Computed values

Task: estimate the r2SCAN0 result for Ti5Ge3 (space group P63/mcm).
Answer: lattice constant a 7.498 Å and lattice constant c 5.187 Å
As measured, it has a = 7.552, c = 5.234 Å (Mn5Si3 type (D8_8), X-ray diffraction).